First-principles data

Q: What does DFT (PBEsol) give for H6VO3F3 (space group R3m) (at 3 GPa) (remark: doubtful: the gap is so narrow that the bands may be inverted)?
A: The hole mass (harmonic mean over directions) is 5.366 m_e.

Task: estimate the r²SCAN+D3(BJ) result for C6H4ClN3 (space group No. 2) (pressure: 1 GPa) (remark: doubtful).
Answer: hole mass (harmonic mean over directions) 4.138 m_e

Task: estimate the r2SCAN meta-GGA result for AlGa2P3 (space group No. 8) (-1% isotropic strain within the (010) plane).
Answer: hole mass (harmonic mean over directions) 0.347 m_e, energy relative to the unstrained cell 2.596 meV/atom and mean in-plane stress, positive in tension -1.978 GPa

Task: estimate the r²SCAN+D3(BJ) result for demicheleite-(Cl) (BiSCl).
Answer: hole mass (harmonic mean over directions) 0.783 m_e

Task: estimate the vdW-DF2 result for Ca2TeF2 (space group No. 164) (-0.5% isotropic strain within the (11-20) plane) (remark: doubtful).
Answer: hole mass (harmonic mean over directions) 0.715 m_e

Q: What does r²SCAN+D3(BJ) give for stibnite-type Bi2S3 (+3% equibiaxial strain in (100), other strain components zero)?
A: The hole mass (harmonic mean over directions) is 1.973 m_e, the energy relative to the unstrained cell is 13.49 meV/atom and the mean in-plane stress, positive in tension is 2.734 GPa.

Q: What does r2SCAN meta-GGA give for Mg2Mn2S3Se (space group Cm) (remark: doubtful)?
A: The hole mass (harmonic mean over directions) is 0.976 m_e.

Q: What does mBEEF give for Pb7S6Se (space group R-3) (remark: doubtful)?
A: The hole mass (harmonic mean over directions) is 0.153 m_e.

Task: estimate the DFT-LDA result for C18H24N2O4 (space group No. 2) (pressure: 1 GPa) (remark: doubtful).
Answer: hole mass (harmonic mean over directions) 1.495 m_e

Q: What does optB88-vdW give for SnPt3S8 (space group C2/m)?
A: The hole mass (harmonic mean over directions) is 0.637 m_e.

Q: What does DFT (PBEsol) give for K2Cu3Br5 (space group C2/m) (remark: doubtful)?
A: The hole mass (harmonic mean over directions) is 1.632 m_e.

Q: What does SCC-DFTB+LJ (tight binding) give for C28H30O2S2 (space group No. 2) (pressure: 1.5 GPa) (remark: doubtful)?
A: The hole mass (harmonic mean over directions) is 4.558 m_e.

Q: What does DFT (PBEsol) give for TaLaO4 (space group No. 61)?
A: The hole mass (harmonic mean over directions) is 0.919 m_e.

Task: estimate the GLLB-SC result for Na2CN2 (space group No. 12) (remark: doubtful).
Answer: hole mass (harmonic mean over directions) 2.412 m_e

Task: estimate the r2SCAN meta-GGA result for SnGe4Se3Te2 (space group No. 107) (+2% equibiaxial strain in (110), other strain components zero).
Answer: hole mass (harmonic mean over directions) 0.141 m_e, energy relative to the unstrained cell 6.697 meV/atom and mean in-plane stress, positive in tension 2.067 GPa

Task: estimate the DFT (PBEsol) result for InCd2LiSe4 (space group No. 121).
Answer: hole mass (harmonic mean over directions) 0.303 m_e

Task: estimate the DFT (PBEsol) result for ZnLi2SiSe2Te2 (space group No. 5).
Answer: hole mass (harmonic mean over directions) 0.952 m_e, shear modulus (Hill average) 13.74 GPa, Young's modulus (Hill average) 36.58 GPa, Poisson's ratio (Hill average) 0.331 and longitudinal speed of sound in a polycrystal 3.546 km/s

Q: What does DFT (PBEsol) give for SnMg2SiN4 (space group No. 121) (pressure: 1.5 GPa)?
A: The hole mass (harmonic mean over directions) is 1.437 m_e.

Task: estimate the DFT (PBEsol) result for Ba2Bi2O7 (space group C2/m) (remark: doubtful).
Answer: hole mass (harmonic mean over directions) 2.343 m_e

Task: estimate the r²SCAN+rVV10 result for Sc2SeO5 (space group No. 39) (remark: doubtful).
Answer: hole mass (harmonic mean over directions) 2.457 m_e

Task: estimate the r2SCAN meta-GGA result for Al4InP2As3 (space group No. 44).
Answer: hole mass (harmonic mean over directions) 0.387 m_e

Task: estimate the r²SCAN+D3(BJ) result for Bi2Sb4SeTe8 (space group No. 156).
Answer: hole mass (harmonic mean over directions) 0.138 m_e

Q: What does DFT (PBEsol) give for Li2C2N2SeS (space group Pm)?
A: The hole mass (harmonic mean over directions) is 1.270 m_e.

Task: estimate the r2SCAN meta-GGA result for NbTaO5 (space group No. 6) (+2.4% isotropic strain within the (001) plane) (remark: doubtful).
Answer: hole mass (harmonic mean over directions) 2.208 m_e and energy relative to the unstrained cell 22.76 meV/atom

Task: estimate the DFT (PBEsol) result for Pb2Ti3O8 (space group C2/m).
Answer: hole mass (harmonic mean over directions) 0.619 m_e

Task: estimate the r2SCAN meta-GGA result for Zn2PbO3 (space group No. 71) (pressure: 5 GPa).
Answer: hole mass (harmonic mean over directions) 0.840 m_e

Task: estimate the HSE06+D3(BJ) result for C28H32CdO9 (space group C2) (at 1.5 GPa) (remark: doubtful).
Answer: hole mass (harmonic mean over directions) 7.471 m_e

Task: estimate the DFT (PBEsol) result for CaC4O4 (space group No. 141) ([100] axis strained by +1.6%, remaining dimensions unchanged) (remark: doubtful).
Answer: hole mass (harmonic mean over directions) 2.885 m_e

Task: estimate the r2SCAN meta-GGA result for Be4ZnS2Se3 (space group No. 119).
Answer: hole mass (harmonic mean over directions) 0.425 m_e

Q: What does rev-vdW-DF2 give for SbOBr (space group No. 129) (+4.5% isotropic strain within the (001) plane) (remark: doubtful)?
A: The hole mass (harmonic mean over directions) is 0.964 m_e.

Task: estimate the BEEF-vdW result for C8H8OSe2 (space group P-1) (at 2 GPa).
Answer: hole mass (harmonic mean over directions) 2.238 m_e

Task: estimate the r2SCAN meta-GGA result for Sn2CaSe3 (space group No. 164).
Answer: hole mass (harmonic mean over directions) 0.172 m_e and median energy of the optical transitions 3.274 eV